First-principles data

DFT (LDA) run on tetragonal Sc2PS (P4/mmm) (remark: doubtful) finished: energy of mixing from ScS and ScP in the Fm-3m structure = -47.42 meV/atom
DFT (PBEsol) run on tetragonal Zr4Ag3In (P4/mmm) finished: lowest optical phonon at the zone centre (negative if imaginary) = 91.55 cm⁻¹, resistivity from phonons at 300 K (in the basal plane) = 21.43 μΩ cm, resistivity from phonons at 300 K (along c) = 40.03 μΩ cm, electron-phonon coupling constant λ = 0.593, electrons' mean free path at 300 K = 4.159 nm